DFT results

With r²SCAN, we obtain for Mg₃Rh₄Ga (No. 166) an average net Bader charge per Mg atom of 1.59 e, an average net Bader charge per Rh atom of -1.31 e and an average net Bader charge per Ga atom of 0.46 e.
Calculations on MnRh4Zn3 (Pmmm) with r²SCAN yield an average net Bader charge per Mn atom of 0.86 e, an average net Bader charge per Rh atom of -0.55 e and an average net Bader charge per Zn atom of 0.45 e.
Calculations on BaLaIn₂Sn₂ (No. 164) with r²SCAN yield an average net Bader charge per Ba atom of 1.22 e, an average net Bader charge per La atom of 1.43 e, an average net Bader charge per In atom of -0.40 e and an average net Bader charge per Sn atom of -0.92 e.
With r²SCAN, we obtain for Ba₇Ir₆O₁₉ (No. 12) an average net Bader charge per Ba atom of 1.62 e, an average net Bader charge per Ir atom of 1.64 e and an average net Bader charge per O atom of -1.11 e.
Calculations on Cs₃LaU₂Se₉ (No. 164) with r²SCAN+rVV10 yield an average net Bader charge per Cs atom of 0.81 e, an average net Bader charge per La atom of 1.83 e, an average net Bader charge per U atom of 1.99 e and an average net Bader charge per Se atom of -0.92 e.
With r²SCAN, we obtain for Rh2ZnAl (P4/mmm) an average net Bader charge per Rh atom of -1.28 e, an average net Bader charge per Zn atom of 0.45 e and an average net Bader charge per Al atom of 2.10 e.
With r²SCAN, we obtain for Ti3Co4Sn (P4/mmm) an average net Bader charge per Ti atom of 1.35 e, an average net Bader charge per Co atom of -0.98 e and an average net Bader charge per Sn atom of -0.13 e.
Calculations on Mg₁₄NiAlO₁₆ (No. 47) with r²SCAN+U yield an average net Bader charge per Mg atom of 1.74 e, an average net Bader charge per Ni atom of 0.63 e, an average net Bader charge per Al atom of 2.57 e and an average net Bader charge per O atom of -1.73 e.
Calculations on La3InSn6 (Cmmm) with r²SCAN yield an average net Bader charge per La atom of 1.34 e, an average net Bader charge per In atom of -0.22 e and an average net Bader charge per Sn atom of -0.63 e.
With r²SCAN+rVV10, we obtain for KLiBe2Cl6 (R-3) an average net Bader charge per K atom of 0.87 e, an average net Bader charge per Li atom of 0.92 e, an average net Bader charge per Be atom of 1.72 e and an average net Bader charge per Cl atom of -0.87 e.
With r²SCAN, we obtain for ordered LaAuSn₀.₅Si₀.₅ (No. 156) an average net Bader charge per La atom of 1.64 e, an average net Bader charge per Au atom of -1.19 e, an average net Bader charge per Sn atom of -0.35 e and an average net Bader charge per Si atom of -0.55 e.
With r²SCAN+rVV10, we obtain for FeTa4Te4 (Pbam) an average net Bader charge per Fe atom of -1.02 e, an average net Bader charge per Ta atom of 1.01 e and an average net Bader charge per Te atom of -0.75 e.
Calculations on C₂₄H₃₅I₂NO₅ (No. 1) with r²SCAN+rVV10 yield an average net Bader charge per C atom of 0.21 e, an average net Bader charge per H atom of 0.07 e, an average net Bader charge per O atom of -1.15 e, an average net Bader charge per N atom of -0.93 e and an average net Bader charge per I atom of -0.30 e.
With r²SCAN, we obtain for AcOs₂Si₂ (No. 139) an average net Bader charge per Ac atom of 1.76 e, an average net Bader charge per Os atom of -1.47 e and an average net Bader charge per Si atom of 0.59 e.
Calculations on ScPdPtAu (No. 119) with r²SCAN yield an average net Bader charge per Sc atom of 1.70 e, an average net Bader charge per Pd atom of -0.37 e, an average net Bader charge per Pt atom of -0.82 e and an average net Bader charge per Au atom of -0.52 e.
Calculations on Na2CdSi2O6 (Pmn21) with r²SCAN yield an average net Bader charge per Na atom of 0.89 e, an average net Bader charge per Cd atom of 1.38 e, an average net Bader charge per Si atom of 3.32 e and an average net Bader charge per O atom of -1.63 e.